{"compound": "InScS₂", "space_group": "R-3m, rhombohedral", "system": "(11-20) facet, thickness t = 5.5 Å", "method": "PBEsol", "conduction band minimum below the vacuum level [eV]": 3.92}
{"compound": "Ti3W5", "space_group": "C2/m", "system": "neutral W vacancy (next to 2 Ti and 6 W), 24-atom cell", "method": "optB86b-vdW", "near-Fermi-level density of states (DOS, window half-width ≈ 0.4 eV) [states/eV per atom]": 1.059}
{"compound": "B2 nickel monoaluminide", "space_group": "Pm-3m, cubic", "method": "LDA", "near-Fermi-level density of states (DOS, window half-width ≈ 0.4 eV) [states/eV per atom]": 0.422}
{"compound": "Mg₄RbSb₃", "space_group": "P4/mmm, tetragonal", "system": "neutral Sb-site vacancy (V_Sb) (4-fold site), 32-atom supercell", "method": "PBEsol", "remark": "doubtful", "total spin magnetic moment of the cell [μB]": 0.926}
{"compound": "pilsenite (Bi₄Te₃)", "system": "Te-site I (I_Te) (6-fold site), 1 out of 12", "method": "r2SCAN", "calculated occupied-unoccupied gap [eV]": 0.000}
{"compound": "SrSeO3", "space_group": "P21/m", "system": "(001) surface, 12.5 Å film", "method": "HSE06", "valence band maximum below the vacuum level [eV]": 6.45}
{"compound": "Ge3SeTe2", "space_group": "P3m1", "system": "(11-20) surface, 10.2 Å film", "method": "LDA", "valence band maximum below the vacuum level [eV]": 5.09}
{"compound": "Y2CBr2", "space_group": "R-3m", "system": "sheet, 2 layers", "method": "r2SCAN+D3(BJ)", "remark": "doubtful", "harmonic mean of the directional hole effective masses [m_e]": 0.837}